Simulation summary

Crystal  System  Theory  Remark  Result
homogeneous gas-phase silylation step Rh(CH2CHCH2)3 + Si2H6 → Rh(CH2CHCH2)2(SiH3) + SiH3CH2CHCH2  -  transition-state theory with Eckart tunneling on ωB97M-V//ωB97X-D3(BJ)  not checked against measurements  base-10 logarithm of the limiting high-pressure rate constant k∞ in cm³ molecule⁻¹ s⁻¹ at 100 °C -21.1; base-10 logarithm of the limiting high-pressure rate constant k∞ in cm³ molecule⁻¹ s⁻¹ at 200 °C -19.9; base-10 logarithm of the limiting high-pressure rate constant k∞ in cm³ molecule⁻¹ s⁻¹ at 300 °C -19.1; base-10 logarithm of the limiting high-pressure rate constant k∞ in cm³ molecule⁻¹ s⁻¹ at 400 °C -18.5
the gas-phase reaction Si(CH3)3(N(CH3)2) + Si(OH)3(Si(OH)3) → Si(CH3)3(Si(OH)3) + Si(OH)3(N(CH3)2)  second reactant: a molecular model of an oxygen vacancy, which is an Si-Si bond; surface modeled: silica  transition-state theory with Eckart tunneling on ωB97M-V//ωB97X-D3(BJ)  not checked against measurements; part of the path wasn't followed, so the barrier may be higher  base-10 logarithm of the limiting high-pressure rate constant k∞ in cm³ molecule⁻¹ s⁻¹ at 100 °C -32.5; base-10 logarithm of the limiting high-pressure rate constant k∞ in cm³ molecule⁻¹ s⁻¹ at 200 °C -29.5; base-10 logarithm of the limiting high-pressure rate constant k∞ in cm³ molecule⁻¹ s⁻¹ at 300 °C -27.6; base-10 logarithm of the limiting high-pressure rate constant k∞ in cm³ molecule⁻¹ s⁻¹ at 400 °C -26.1
gas-phase oxygen atom transfer (OAT) reaction of Co(CO)2(NO) with N2O forming CoO(CO)2(NO) and N2  -  transition-state theory with Eckart tunneling on PBE0-D3(BJ)//ωB97X-D3(BJ)  the same calculation in ωB97M-V missed its lab check on rates; spin-contaminated; a lower saddle may exist; one step's saddle wasn't found in DFT; needs a change of spin, so may be far slower  log10 k (k in cm³ molecule⁻¹ s⁻¹, 100 °C, triplet path, high-pressure limit) -29.6; log10 k (k in cm³ molecule⁻¹ s⁻¹, 200 °C, triplet path, high-pressure limit) -26.0; log10 k (k in cm³ molecule⁻¹ s⁻¹, 300 °C, triplet path, high-pressure limit) -23.6; log10 k (k in cm³ molecule⁻¹ s⁻¹, 400 °C, triplet path, high-pressure limit) -21.8
the gas-phase protolysis Ru(dmpd)2 + HCOOH → Ru(HCOO)(dmpd) + Hdmpd  Hdmpd: 2,4-dimethyl-1,3-pentadiene, dmpd: 2,4-dimethylpentadienyl  transition-state theory with Eckart tunneling on r²SCAN-D4//ωB97X-D3(BJ)  the same calculation in ωB97M-V missed its lab check on rates; part of the path wasn't followed, so the barrier may be higher  base-10 logarithm of the limiting high-pressure rate constant k∞ in cm³ molecule⁻¹ s⁻¹ at 100 °C -17.9; base-10 logarithm of the limiting high-pressure rate constant k∞ in cm³ molecule⁻¹ s⁻¹ at 200 °C -17.3; base-10 logarithm of the limiting high-pressure rate constant k∞ in cm³ molecule⁻¹ s⁻¹ at 300 °C -16.8; base-10 logarithm of the limiting high-pressure rate constant k∞ in cm³ molecule⁻¹ s⁻¹ at 400 °C -16.5
gas-phase silylation MoH2Cp2 + SiH2Cl2 → MoH(SiHCl2)Cp2 + H2  -  transition-state theory with Eckart tunneling on PW6B95-D3(BJ)//ωB97X-D3(BJ)  not checked against measurements  base-10 logarithm of the limiting high-pressure rate constant k∞ in cm³ molecule⁻¹ s⁻¹ at 100 °C -34.8; base-10 logarithm of the limiting high-pressure rate constant k∞ in cm³ molecule⁻¹ s⁻¹ at 200 °C -30.3; base-10 logarithm of the limiting high-pressure rate constant k∞ in cm³ molecule⁻¹ s⁻¹ at 300 °C -27.4; base-10 logarithm of the limiting high-pressure rate constant k∞ in cm³ molecule⁻¹ s⁻¹ at 400 °C -25.2
the gas-phase abstraction RhCl(CO)2 + SiCl3 → Rh(CO)2 + SiCl4  -  transition-state theory with Eckart tunneling on PBE0-D3(BJ)//ωB97X-D3(BJ)  not checked against measurements; in ωB97M-V at 300 °C it's limited by collisions, so only an upper bound; part of the path wasn't followed, so the barrier may be higher; overstated, as the saddle lies below the reactants  base-10 logarithm of the limiting high-pressure rate constant k∞ in cm³ molecule⁻¹ s⁻¹ at 100 °C -9.6; base-10 logarithm of the limiting high-pressure rate constant k∞ in cm³ molecule⁻¹ s⁻¹ at 200 °C -9.6; base-10 logarithm of the limiting high-pressure rate constant k∞ in cm³ molecule⁻¹ s⁻¹ at 300 °C -9.5; base-10 logarithm of the limiting high-pressure rate constant k∞ in cm³ molecule⁻¹ s⁻¹ at 400 °C -9.5
gas-phase abstraction from Al(CH3)2Cl by atomic hydrogen to form Al(CH2)(CH3)Cl and H2  -  transition-state theory with Eckart tunneling on CCSD(T)//ωB97X-D3(BJ)  this method's rates of abstraction were about tenfold off measurements  base-10 logarithm of the limiting high-pressure rate constant k∞ in cm³ molecule⁻¹ s⁻¹ at 100 °C -14.9; base-10 logarithm of the limiting high-pressure rate constant k∞ in cm³ molecule⁻¹ s⁻¹ at 200 °C -14.0; base-10 logarithm of the limiting high-pressure rate constant k∞ in cm³ molecule⁻¹ s⁻¹ at 300 °C -13.4; base-10 logarithm of the limiting high-pressure rate constant k∞ in cm³ molecule⁻¹ s⁻¹ at 400 °C -12.9
gas-phase reaction Mo(MeCp)(CO)(NO) + Si(OH)(NH2)3 → MoH(OSi(NH2)3)(MeCp)(CO)(NO)  second reactant: a molecular model of a silanol on nitride; surface modeled: silicon nitride  transition-state theory with Eckart tunneling on r²SCAN-D4//ωB97X-D3(BJ)  not checked against measurements; overstated, as the saddle lies below the reactants  base-10 logarithm of the limiting high-pressure rate constant k∞ in cm³ molecule⁻¹ s⁻¹ at 100 °C -10.3; base-10 logarithm of the limiting high-pressure rate constant k∞ in cm³ molecule⁻¹ s⁻¹ at 200 °C -11.6; base-10 logarithm of the limiting high-pressure rate constant k∞ in cm³ molecule⁻¹ s⁻¹ at 300 °C -12.4; base-10 logarithm of the limiting high-pressure rate constant k∞ in cm³ molecule⁻¹ s⁻¹ at 400 °C -13.0
homogeneous gas reaction in which NbF5 and BCl3 swap ligands to yield NbClF4 and BCl2F  -  transition-state theory with Eckart tunneling on r²SCAN-D4//ωB97X-D3(BJ)  not checked against measurements; overstated, as the saddle lies below the reactants  base-10 logarithm of the limiting high-pressure rate constant k∞ in cm³ molecule⁻¹ s⁻¹ at 100 °C -14.5; base-10 logarithm of the limiting high-pressure rate constant k∞ in cm³ molecule⁻¹ s⁻¹ at 200 °C -14.5; base-10 logarithm of the limiting high-pressure rate constant k∞ in cm³ molecule⁻¹ s⁻¹ at 300 °C -14.4; base-10 logarithm of the limiting high-pressure rate constant k∞ in cm³ molecule⁻¹ s⁻¹ at 400 °C -14.4
gas-phase reaction Ru(EtCp)(dmpd) + Si(OH)4 → Ru(OSi(OH)3)(EtCp) + Hdmpd  second reactant: a molecular model of a silanol, in a model with no Si-H; surface modeled: silica; Hdmpd: 2,4-dimethyl-1,3-pentadiene, dmpd: 2,4-dimethylpentadienyl  transition-state theory with Eckart tunneling on PBE0-D3(BJ)//ωB97X-D3(BJ)  not checked against measurements; part of the path wasn't followed, so the barrier may be higher  base-10 logarithm of the limiting high-pressure rate constant k∞ in cm³ molecule⁻¹ s⁻¹ at 100 °C -28.9; base-10 logarithm of the limiting high-pressure rate constant k∞ in cm³ molecule⁻¹ s⁻¹ at 200 °C -24.4; base-10 logarithm of the limiting high-pressure rate constant k∞ in cm³ molecule⁻¹ s⁻¹ at 300 °C -22.0; base-10 logarithm of the limiting high-pressure rate constant k∞ in cm³ molecule⁻¹ s⁻¹ at 400 °C -21.1
gas-phase reaction NH3 + cyclo[NHSiH2NHSiH2] → NH2SiH2NHSiH2NH2  second reactant: a molecular model of a silazane ring of two Si; surface modeled: silicon nitride  transition-state theory with Eckart tunneling on PW6B95-D3(BJ)//ωB97X-D3(BJ)  not checked against measurements; a structure keeps a stray imaginary mode  base-10 logarithm of the limiting high-pressure rate constant k∞ in cm³ molecule⁻¹ s⁻¹ at 100 °C -22.6; base-10 logarithm of the limiting high-pressure rate constant k∞ in cm³ molecule⁻¹ s⁻¹ at 200 °C -20.7; base-10 logarithm of the limiting high-pressure rate constant k∞ in cm³ molecule⁻¹ s⁻¹ at 300 °C -19.4; base-10 logarithm of the limiting high-pressure rate constant k∞ in cm³ molecule⁻¹ s⁻¹ at 400 °C -18.5
the gas-phase oxidative addition IrCl(CO)2 + H2O → IrH(OH)Cl(CO)2  -  transition-state theory with Eckart tunneling on PBE0-D3(BJ)//ωB97X-D3(BJ)  the same calculation in ωB97M-V missed its lab check on rates; may be far slower at low pressure  base-10 logarithm of the limiting high-pressure rate constant k∞ in cm³ molecule⁻¹ s⁻¹ at 100 °C -18.7; base-10 logarithm of the limiting high-pressure rate constant k∞ in cm³ molecule⁻¹ s⁻¹ at 200 °C -17.8; base-10 logarithm of the limiting high-pressure rate constant k∞ in cm³ molecule⁻¹ s⁻¹ at 300 °C -17.1; base-10 logarithm of the limiting high-pressure rate constant k∞ in cm³ molecule⁻¹ s⁻¹ at 400 °C -16.5
homogeneous gas reaction in which MoF6 and SiH2Cl2 swap ligands to yield MoClF5 and SiH2ClF  -  transition-state theory with Eckart tunneling on PBE0-D3(BJ)//ωB97X-D3(BJ)  not checked against measurements  base-10 logarithm of the limiting high-pressure rate constant k∞ in cm³ molecule⁻¹ s⁻¹ at 100 °C -30.0; base-10 logarithm of the limiting high-pressure rate constant k∞ in cm³ molecule⁻¹ s⁻¹ at 200 °C -26.8; base-10 logarithm of the limiting high-pressure rate constant k∞ in cm³ molecule⁻¹ s⁻¹ at 300 °C -24.7; base-10 logarithm of the limiting high-pressure rate constant k∞ in cm³ molecule⁻¹ s⁻¹ at 400 °C -23.1
gas-phase ligand exchange MoH2Cp2 + Al(CH3)2Cl → MoHCp2Cl + AlH(CH3)2  -  transition-state theory with Eckart tunneling on PBE0-D3(BJ)//ωB97X-D3(BJ)  not checked against measurements  base-10 logarithm of the limiting high-pressure rate constant k∞ in cm³ molecule⁻¹ s⁻¹ at 100 °C -28.3; base-10 logarithm of the limiting high-pressure rate constant k∞ in cm³ molecule⁻¹ s⁻¹ at 200 °C -25.7; base-10 logarithm of the limiting high-pressure rate constant k∞ in cm³ molecule⁻¹ s⁻¹ at 300 °C -23.9; base-10 logarithm of the limiting high-pressure rate constant k∞ in cm³ molecule⁻¹ s⁻¹ at 400 °C -22.6
gas-phase reaction WCl5 + Si(OCH3)(OSiH3)3 → W(CH3O)Cl4 + SiCl(OSiH3)3  second reactant: a molecular model of a methoxy group; surface modeled: silica  transition-state theory with Eckart tunneling on PW6B95-D3(BJ)//ωB97X-D3(BJ)  not checked against measurements; strong spin-orbit coupling is left out  base-10 logarithm of the limiting high-pressure rate constant k∞ in cm³ molecule⁻¹ s⁻¹ at 100 °C -20.4; base-10 logarithm of the limiting high-pressure rate constant k∞ in cm³ molecule⁻¹ s⁻¹ at 200 °C -19.8; base-10 logarithm of the limiting high-pressure rate constant k∞ in cm³ molecule⁻¹ s⁻¹ at 300 °C -19.3; base-10 logarithm of the limiting high-pressure rate constant k∞ in cm³ molecule⁻¹ s⁻¹ at 400 °C -19.0
gas-phase reaction CH3CH2SH + SiH(OSiH3)3 → H2 + Si(OSiH3)3(SCH2CH3)  second reactant: a molecular model of a hydride; surface modeled: silica  transition-state theory with Eckart tunneling on r²SCAN-D4//ωB97X-D3(BJ)  not checked against measurements  base-10 logarithm of the limiting high-pressure rate constant k∞ in cm³ molecule⁻¹ s⁻¹ at 100 °C -38.9; base-10 logarithm of the limiting high-pressure rate constant k∞ in cm³ molecule⁻¹ s⁻¹ at 200 °C -34.2; base-10 logarithm of the limiting high-pressure rate constant k∞ in cm³ molecule⁻¹ s⁻¹ at 300 °C -31.0; base-10 logarithm of the limiting high-pressure rate constant k∞ in cm³ molecule⁻¹ s⁻¹ at 400 °C -28.7